DFT results

Calculations on a (100)-oriented surface of SrCuMnAs2 (space group I-4m2) (d_slab = 8.1 Å) with PBEsol yield a density of states within about 0.2 eV of the Fermi level of 0.334 states/eV per atom, a spin polarisation near the Fermi level of 71.55 % and a largest spin moment on one atom of 3.610 μB.
With optB86b-vdW, we obtain for C54 titanium disilicide a density of states within about 0.2 eV of the Fermi level of 0.365 states/eV per atom.
With LDA, we obtain for ordered Zr0.5Ti0.5Se2 (space group P2/m) a density of states within about 0.2 eV of the Fermi level of 0.239 states/eV per atom.
Calculations on a (100)-oriented surface of PdNiGe2 (space group Pmn2_1) (d_slab = 3.5 Å) with r²SCAN yield a density of states within about 0.2 eV of the Fermi level of 0.539 states/eV per atom.
With PBEsol, we obtain for a (010)-oriented surface of VMoH (space group Cm) (d_slab = 4.7 Å) a density of states within about 0.2 eV of the Fermi level of 0.894 states/eV per atom.
Calculations on HfZrNbN3 (space group P3m1) with PBEsol yield a density of states within about 0.2 eV of the Fermi level of 0.342 states/eV per atom, a shear modulus (Hill average) of 167.4 GPa, a Young's modulus (Hill average) of 421.5 GPa, an elastic constant C11 of 498.6 GPa, an elastic constant C12 of 158.3 GPa and an elastic constant C13 of 214.8 GPa.
Calculations on the (110) surface of CoNiGeSi (space group Pmm2) (9.0 Å film) with PBEsol yield a density of states within about 0.2 eV of the Fermi level of 0.641 states/eV per atom.
With r²SCAN, we obtain for a (010)-oriented surface of NiCu2 (space group Immm) (d_slab = 8.8 Å) (remark: doubtful) a density of states within about 0.2 eV of the Fermi level of 0.698 states/eV per atom.